the gas-phase reaction Co(iPr-amd)2 → Co(CH3CH(CH3)NC(CH3)NCHCH3)(iPr-amd) + CH3, iPr-amd: N,N'-diisopropylacetamidinate / RPBE//PBE0-D3(BJ) (remark: not checked against measurements; a ground state's spin is unsure) / molar enthalpy of reaction at 298 K: 216.1 kJ mol⁻¹
Ti(CH₃)Cl₃ + BH₃ → TiH(CH₃)Cl₂ + BH₂Cl (gas-phase ligand exchange) / PBE0-D3(BJ)//ωB97X-D3(BJ) (remark: not checked against measurements) / enthalpy change from reactants to products at 298 K: 90.6 kJ mol⁻¹
gas-phase reaction SnCl3(NEtMe) → SnCl3(NHMe) + C2H4 / ωB97M(2)//PBE0-D3(BJ) (remark: not checked against measurements) / reaction enthalpy change, ΔH_rxn (298 K): 85.2 kJ mol⁻¹
gas-phase reaction IrI3 → IrI2 + I / optB88-vdW//PBE0-D3(BJ) (remark: not checked against measurements; a ground state's spin is unsure; spin-orbit coupling is treated only roughly) / molar enthalpy of reaction at 298 K: 200.8 kJ mol⁻¹
gas-phase reaction between IrH(CO)₄ and CH₃ yielding Ir(CO)₄ and CH₄ by abstraction / PBE0-D3(BJ)//ωB97X-D3(BJ) (remark: the same calculation in ωB97M-V missed its lab check on transition metals' reaction enthalpies; strong spin-orbit coupling is left out) / enthalpy change from reactants to products at 298 K: -135.1 kJ mol⁻¹
TaCl₅ + SiH₂I₂ → TaCl₄I + SiH₂ClI (gas-phase ligand exchange) / r2SCAN-D4//ωB97X-D3(BJ) (remark: not checked against measurements) / enthalpy change from reactants to products at 298 K: 2.2 kJ mol⁻¹
SiH(CH₃)₃ + HI → SiHI(CH₃)₂ + CH₄ (gas-phase protonolysis) / PW6B95-D3(BJ)//ωB97X-D3(BJ) / enthalpy change from reactants to products at 298 K: -97.1 kJ mol⁻¹
the gas-phase reaction RuOF2 → RuF2 + O / r2SCAN+rVV10//PBE0-D3(BJ) (remark: not checked against measurements; a ground state's spin is unsure; spin-orbit coupling is treated only roughly) / molar enthalpy of reaction at 298 K: 446.8 kJ mol⁻¹